Calculated properties

crystalline NbVN2 on amorphous ZrO2 with 4.5 O/nm² between them | DFT-r2SCAN (remark: a learned potential made the glass; this method failed its lab check) | effective work function: 4.795 eV
interface between crystalline Nb₃YC₄ and a-HfSiO₄ | DFT-r2SCAN (remark: a learned potential made the glass; this method failed its lab check) | effective work function: 4.187 eV
crystalline Nb3Zr on amorphous HfO2 with 7 O/nm² between them | DFT-r2SCAN (remark: a learned potential made the glass; this method failed its lab check) | effective work function: 3.441 eV
crystalline NbAlC2 on amorphous HfO2 with 2 O/nm² between them | DFT-r2SCAN (remark: a learned potential made the glass; this method failed its lab check) | effective work function: 3.603 eV